triclinic Zn$_{5}$AlSeTe$_{5}$ (P1) (two solute atoms far from each other) was studied in DFT (r2SCAN), where its shortest Al–Al distance equals 7.341 Å.

Within DFT (r2SCAN), monoclinic Sn$_{5}$AlZr$_{10}$ (C2) (intermediate pair configuration) is found to have a shortest Al–Al distance of 4.408 Å.

Within DFT (r2SCAN), triclinic Co$_{7}$AlSi$_{8}$ (P1) (intermediate pair configuration) is found to have a shortest Al–Al distance of 3.870 Å.

Within DFT (r2SCAN), triclinic Ga$_{19}$Al$_{2}$Ir$_{6}$Sc$_{3}$ (P1) (intermediate pair configuration) is found to have a shortest Al–Al distance of 4.075 Å.